The reaction [C5H3N]H* + RuO4 → [C5H3N]ORuO2(OH)* at a full inhibitor layer of pyridine (bound by pyridine → C5H4N* + ½ H2; 4.7 per nm²) on bare Cu(111) surface (10 Pa gas pressure, 1.48 nm² cell) was studied in transition-state theory on optB88-vdW//r²SCAN+rVV10 (remark: not checked against measurements; with estimated vibrations), where its Arrhenius activation energy for reaction from the adsorbed state (250 °C) equals 1.12 eV, its log10 of the first-order rate constant for reaction of the adsorbed species, in s⁻¹, at 250 °C equals 2.4, its log10 of the reverse rate constant in s⁻¹ at 250 °C equals 0.3 and its log10 of the reaction probability at 250 °C equals 0.0.